Simulation summary

Suzuki-type Li$_{6}$MgCl$_{8}$ in Fm-3m; PBEsol; lattice parameter a: 10.21 Å; D$_{calc}$: 2.185 g/cm^3; average nearest-neighbour interatomic distance: 2.518 Å
hexagonal FeSe in P63/mmc, +1.5% biaxial strain in the (0001) plane; PBE; lattice parameter a: 3.885 Å; lattice constant c: 4.981 Å; D$_{calc}$: 6.879 g/cm^3; average nearest-neighbour interatomic distance: 2.528 Å; minimum distance from Fe to its nearest neighbors: 2.490 Å; maximum distance from Fe to its first-shell neighbors: 2.565 Å; vs experiment: unstrained FeSe (NiAs type, P63/mmc): a = 3.64, c = 5.97 Å; unstrained FeSe (hexagonal, P63/mmc): density 6.7 g/cm³ (298 K)
monoclinic LiAgMnO$_{2}$ in C2/c; PBE+U; lattice parameter a: 7.385 Å; lattice parameter b: 9.291 Å; lattice constant c: 5.105 Å; lattice parameter β (conventional cell): 133.0 degrees
trigonal InGa$_{2}$N$_{3}$ in P3m1; LDA; lattice parameter a: 3.260 Å; lattice constant c: 16.09 Å; D$_{calc}$: 6.645 g/cm^3; average nearest-neighbour interatomic distance: 1.964 Å
orthorhombic Cd$_{4}$STe$_{2}$Se in Pmm2; r2SCAN; lattice parameter a: 4.454 Å; lattice parameter b: 8.915 Å; lattice constant c: 6.247 Å; D$_{calc}$: 5.462 g/cm^3; average nearest-neighbour interatomic distance: 2.664 Å
monoclinic germanium carbide in Pm; PBE; lattice parameter a: 5.018 Å; lattice parameter b: 2.814 Å; lattice constant c: 7.501 Å; D$_{calc}$: 5.569 g/cm^3; average nearest-neighbour interatomic distance: 1.828 Å; lattice parameter β (conventional cell): 107.6 degrees
orthorhombic Tb$_{3}$Co$_{5}$Si in Imma; PBE; lattice parameter a: 7.246 Å; lattice parameter b: 11.32 Å; lattice constant c: 7.163 Å
orthorhombic RuWO$_{5}$ in Amm2, (100) biaxial strain, ε = +0.75%; PBEsol; lattice parameter a: 3.724 Å; lattice parameter b: 3.933 Å; lattice constant c: 12.37 Å; D$_{calc}$: 6.688 g/cm^3; average nearest-neighbour interatomic distance: 1.883 Å; minimum distance from O to its nearest neighbors: 1.794 Å
tetragonal Ruddlesden-Popper Sr$_{3}$Hf$_{2}$O$_{7}$, +1% [110] uniaxial strain; PBEsol; lattice parameter a: 4.098 Å; lattice constant c: 20.75 Å; D$_{calc}$: 6.975 g/cm^3; average nearest-neighbour interatomic distance: 2.178 Å; minimum distance from Hf to its nearest neighbors: 2.050 Å; maximum distance from Hf to its first-shell neighbors: 2.068 Å
monoclinic Sb$_{2}$RuAlO$_{6}$ in C2/m, under an applied pressure of 3 GPa; PBEsol; lattice parameter a: 5.738 Å; lattice parameter b: 5.283 Å; lattice constant c: 7.538 Å; D$_{calc}$: 6.805 g/cm^3; average nearest-neighbour interatomic distance: 1.931 Å; minimum distance from Al to its nearest neighbors: 1.819 Å
orthorhombic Ag$_{3}$Cu$_{3}$Sn$_{2}$ in Amm2, (001) biaxial strain, ε = -1.6%; PBEsol; lattice parameter a: 4.385 Å; lattice parameter b: 5.698 Å; lattice constant c: 10.27 Å; D$_{calc}$: 9.730 g/cm^3; average nearest-neighbour interatomic distance: 2.705 Å; minimum distance from Ag to its nearest neighbors: 2.728 Å
tetragonal KLaHfSnO$_{6}$ in P4mm; PBEsol; lattice parameter a: 4.064 Å; lattice constant c: 8.164 Å; D$_{calc}$: 7.034 g/cm^3; average nearest-neighbour interatomic distance: 2.188 Å; minimum distance from O to its nearest neighbors: 2.014 Å; maximum distance from O to its first-shell neighbors: 2.077 Å
W$_{2}$MoS$_{3}$Se$_{3}$, 2D form, +2.4% in-plane uniaxial strain perpendicular to the shortest lattice vector; PBEsol; lattice parameter a: 3.193 Å; lattice parameter b: 17.03 Å; average nearest-neighbour interatomic distance: 2.439 Å; thickness excluding van der Waals radii: 3.394 Å; minimum distance from W to its nearest neighbors: 2.397 Å; maximum distance from W to its first-shell neighbors: 2.550 Å
orthorhombic PtAgPb in Imma; LDA; lattice parameter a: 5.532 Å; lattice parameter b: 5.628 Å; lattice constant c: 7.398 Å; D$_{calc}$: 14.71 g/cm^3; average nearest-neighbour interatomic distance: 2.804 Å; minimum distance from Pb to its nearest neighbors: 3.004 Å
monoclinic ordered Ge$_{1.5}$Si$_{1.5}$N$_{4}$ in C2, (010) biaxial strain, ε = +2.4%; PBE; lattice parameter a: 9.661 Å; lattice parameter b: 6.523 Å; lattice constant c: 6.779 Å; D$_{calc}$: 4.510 g/cm^3; average nearest-neighbour interatomic distance: 1.785 Å; minimum distance from Ge to its nearest neighbors: 1.857 Å
ZrSn3S8 in R-3m, +3% biaxial strain in the (0001) plane; PBEsol; lattice parameter a: 7.538 Å; lattice constant c: 17.63 Å; D$_{calc}$: 4.042 g/cm^3; average nearest-neighbour interatomic distance: 2.582 Å; minimum distance from Zr to its nearest neighbors: 2.572 Å; maximum distance from Zr to its first-shell neighbors: 2.572 Å